Computed values

DFT-PBEsol run on Ba4Ga (I4/m), neutral Ba vacancy, 25-atom cell, Ga-rich finished: energy of formation = 0.97 eV
DFT-r2SCAN run on Zr5TaAsN5 (No. 1), two solute atoms far from each other (remark: doubtful: the reference from which the result counts may be unsound) finished: defect pairing energy (negative when pairing is favourable) = -1.514 eV
DFT-r2SCAN run on Ta3AlC2 MAX phase, substitutional Mg impurity at the Al site, doped with 12.5% magnesium finished: D(E) averaged from about 0.4 eV below to about 0.4 eV above E_F = 0.233 states/eV per atom
DFT-HSE06 run on CsGaP (Immm), (100) surface, 5.8 Å film (remark: doubtful: the run may have ended in a false, metastable or unconverged electronic or spin state) finished: D(E) averaged from about 0.2 eV below to about 0.2 eV above E_F = 0.672 states/eV per atom
DFT-PBEsol run on Bi2SnO5 (Cmc21) finished: average electron effective mass = 0.49 mₑ
r²SCAN+SOC run on LaY4Cu5 (P4/mmm) finished: D(E) averaged from about 0.4 eV below to about 0.4 eV above E_F = 0.692 states/eV per atom
DFT-r2SCAN run on MoOCl3 (No. 14), neutral Cl vacancy (site 2 of 3), 40-site supercell finished: total magnetic moment per cell = 7 μB, maximum local spin moment = 0.579 μB
DFT-r2SCAN run on Ca2Rh2Zn (No. 15) finished: mean atomic volume = 20.3 Å^3/atom